rev-vdW-DF2 run on Ba2SeS [P4/mmm] finished: volume = 34.4 Å³/atom
PBE run on Ir3O4 [#227] finished: volume = 12.4 Å³/atom
PET-OMat-S (machine-learned potential) run on HfTiSi4 [#38] finished: volume = 15.4 Å³/atom
PBE+U run on Cs2Fe4GeO9 [#5] finished: volume = 21.0 Å³/atom
PBEsol run on HfVO4 [#65] finished: volume = 11.0 Å³/atom
PET-OMAD-S (machine-learned potential) run on Ge3Si3N8 [#146] finished: volume = 10.4 Å³/atom
PET-OMat-S (machine-learned potential) run on GaAlNP [P3m1] finished: volume = 16.0 Å³/atom
r²SCAN+D3(BJ) run on Sn2GeSi [Pmm2], +0.5% biaxial strain in the (001) plane finished: volume = 27.7 Å³/atom
r2SCAN run on cubic potassium hexabromostannate [#225], ε_biax = +1.6% in the (001) plane finished: volume = 33.9 Å³/atom
PBE run on LaMnCuIr2As12 [P-1] finished: volume = 18.8 Å³/atom
PBE run on FeIrMn2 [#225], +1% [001] uniaxial strain finished: volume = 12.8 Å³/atom
AM05 run on RuMoWTiO8 [#6] finished: volume = 10.8 Å³/atom
MACE-MPA-0 (machine-learned potential) run on Ta3Nb3C2As4 [#164] finished: volume = 15.5 Å³/atom
PBE run on CuCrWS4 [#10] finished: volume = 19.3 Å³/atom
PBE run on PbSnHf2O6 [#123], at p = 3 GPa finished: volume = 13.8 Å³/atom
SevenNet-0 (machine-learned potential) run on AlInSb2 [#115] finished: volume = 33.3 Å³/atom